formula; symmetry; theory; result
Y4RhCu3; Pmm2, no. 25; r2SCAN; "mean Bader charge (Y) 1.53 e; mean Bader charge (Rh) -1.92 e; mean Bader charge (Cu) -1.41 e"
BaYAgS3; P2_1/m, no. 11; r2SCAN+rVV10; "mean Bader charge (Ag) 0.24 e; mean Bader charge (Ba) 1.49 e; mean Bader charge (Y) 2.02 e; mean Bader charge (S) -1.25 e"
Ba3MgPt2O9; P6_3/mmc, no. 194; r2SCAN; "mean Bader charge (Ba) 1.61 e; mean Bader charge (Mg) 1.78 e; mean Bader charge (Pt) 1.70 e; mean Bader charge (O) -1.11 e"
YZr3; Cmcm, no. 63; r2SCAN; "mean Bader charge (Y) 1.01 e; mean Bader charge (Zr) -0.34 e"
pyrargyrite (Ag3SbS3); R3c; r2SCAN; "mean Bader charge (Ag) 0.40 e; mean Bader charge (Sb) 1.14 e; mean Bader charge (S) -0.78 e"
SrAl2Te4; P4/nbm, no. 125; r2SCAN+rVV10; "mean Bader charge (Sr) 1.52 e; mean Bader charge (Al) 2.00 e; mean Bader charge (Te) -1.38 e"
CaPd5In7; Imm2; r2SCAN; "mean Bader charge (Ca) 1.41 e; mean Bader charge (Pd) -0.65 e; mean Bader charge (In) 0.26 e"
BaSrAs2; Cm, no. 8; r2SCAN+rVV10; "mean Bader charge (Ba) 1.24 e; mean Bader charge (Sr) 1.40 e; mean Bader charge (As) -1.32 e"
FrCOF3; P2_1/c, no. 14; r2SCAN; "mean Bader charge (Fr) 0.96 e; mean Bader charge (C) 2.43 e; mean Bader charge (O) -1.35 e; mean Bader charge (F) -0.68 e"
Y2Pt3Al4Si; P-4m2, no. 115; r2SCAN; "mean Bader charge (Y) 1.78 e; mean Bader charge (Pt) -3.21 e; mean Bader charge (Al) 1.84 e; mean Bader charge (Si) -1.28 e"
BaSr4Zn2; Cmmm, no. 65; r2SCAN; mean Bader charge (Zn) -1.59 e
TlWH2Cl8; P-1, no. 2; r2SCAN+U+rVV10; "mean Bader charge (Tl) 0.83 e; mean Bader charge (W) 2.38 e; mean Bader charge (H) 0.37 e; mean Bader charge (Cl) -0.50 e"
Rb2CeTe3; C2/m, no. 12; r2SCAN+rVV10; "mean Bader charge (Rb) 0.78 e; mean Bader charge (Ce) 1.72 e; mean Bader charge (Te) -1.09 e"
C30H24Cl2N8O2; P-1, no. 2; r2SCAN+rVV10; "mean Bader charge (C) 0.26 e; mean Bader charge (H) 0.13 e; mean Bader charge (O) -0.75 e; mean Bader charge (N) -1.11 e; mean Bader charge (Cl) -0.26 e"
Mg2CoB6; Pbam; r2SCAN; "mean Bader charge (Mg) 1.70 e; mean Bader charge (Co) 0.26 e; mean Bader charge (B) -0.61 e"
Mg4Rh2PdAg; R-3m, no. 166; r2SCAN; "mean Bader charge (Mg) 1.58 e; mean Bader charge (Rh) -1.77 e; mean Bader charge (Pd) -1.59 e; mean Bader charge (Ag) -1.18 e"
Mg7Ga2Al2; C2/m, no. 12; r2SCAN; "mean Bader charge (Mg) 1.25 e; mean Bader charge (Ga) -2.96 e; mean Bader charge (Al) -1.42 e"
CaNi9Si2; I4_1/amd, no. 141; r2SCAN; "mean Bader charge (Ca) 1.40 e; mean Bader charge (Ni) -0.26 e; mean Bader charge (Si) 0.46 e"
CuPd5Se8; F-43m, no. 216; r2SCAN; "mean Bader charge (Cu) 0.46 e; mean Bader charge (Pd) 0.28 e; mean Bader charge (Se) -0.23 e"
CeEu2Si4; Immm, no. 71; r2SCAN; "mean Bader charge (Ce) 1.37 e; mean Bader charge (Eu) 1.13 e; mean Bader charge (Si) -0.91 e"
CoNb2S4; Pnnm; r2SCAN; "mean Bader charge (Co) 0.85 e; mean Bader charge (Nb) 1.55 e; mean Bader charge (S) -0.99 e"
CaLaIr4Ga4; P4/mmm; r2SCAN; "mean Bader charge (Ca) 1.46 e; mean Bader charge (La) 1.66 e; mean Bader charge (Ir) -1.03 e; mean Bader charge (Ga) 0.24 e"
Ca5CuIn4; P4/mmm; r2SCAN; "mean Bader charge (Ca) 1.30 e; mean Bader charge (Cu) -1.37 e; mean Bader charge (In) -1.29 e"
AuNb2S4; P3m1; r2SCAN+rVV10; "mean Bader charge (Au) 0.23 e; mean Bader charge (Nb) 1.63 e; mean Bader charge (S) -0.88 e"